Calculated properties

ordered Al0.75Ga0.25As (P-43m) (under biaxial strain of -2.25% in the (111) plane, other dimensions fixed) was studied in PBE+D3(BJ), where its energy relative to the unstrained cell equals 13.94 meV/atom and its mean in-plane stress, positive in tension equals -4.416 GPa. Within PET-OMAD-S (machine-learned potential), Hf3ZrTiN5 (Imm2) ([010], [100] shear strain component = +2.25%) is found to have an energy relative to the unstrained cell of 1.793 meV/atom and a shear stress of 2.328 GPa.